According to DFT-r2SCAN, LuScPd (I41/amd) has a bulk modulus B0 of 89 GPa. According to DFT-PBEsol, VAs (vanadium monoarsenide) (P6₃/mmc) has a bulk modulus B0 of 159 GPa. According to DFT-r2SCAN, NaCaHO (Pm) has a bulk modulus B0 of 54 GPa. At the r2SCAN+rVV10 level, Tl₃CdBr₂Cl₃ (C2/m) shows a bulk modulus B0 of 22 GPa.